## rhombohedral Sb$_2$TeI(0001) surface (space group R-3m, rhombohedral)
r2SCAN+rVV10 results
surface energy: 0.15 J/m²

## rhombohedral Fe$_6$Co(11-20) surface (space group R-3m, rhombohedral)
r2SCAN meta-GGA results
surface energy: 2.58 J/m²

## monoclinic GePN$_3$(10-2) surface (space group P2$_1$, monoclinic)
r2SCAN meta-GGA results
remark: may be polar
surface energy: 1.76 J/m²

## Ti2MnFe3 (space group P63/mmc), (20-23) surface
r2SCAN meta-GGA results
surface energy: 2.55 J/m²

## cubic antiperovskite Sr$_3$AsN(110) surface
r2SCAN meta-GGA results
surface energy: 0.62 J/m²

## orthorhombic HgCd$_2$Se$_2$S(110) surface (space group Cmc2$_1$, orthorhombic)
r2SCAN+rVV10 results
surface energy: 0.37 J/m²

## tetragonal Sr$_3$Ga$_2$O$_6$(100) surface (space group I4/mmm, tetragonal)
r2SCAN meta-GGA results
surface energy: 0.98 J/m²

## tetragonal RhCu$_8$(110) surface (space group I4/mmm, tetragonal)
GGA-PBEsol results
surface energy: 1.85 J/m²